LDA predicts that Y2ScAlN4 [R-3m, No. 166] has an atomic volume of 11.7 Å3/atom.
PBE predicts that KGdCr2O6 [P4/mmm, No. 123] has an atomic volume of 11.1 Å3/atom.